Simulation summary

When KCuC2 (P42/mmc) is calculated with DD-r²SCANH with spin-orbit coupling, the DD-r2SCANH minimum direct gap minus fundamental gap is 0.00 eV. We ran r²SCAN on PrSbTe (No. 129) and found that its E$_{f}$ is -1.39 eV/atom.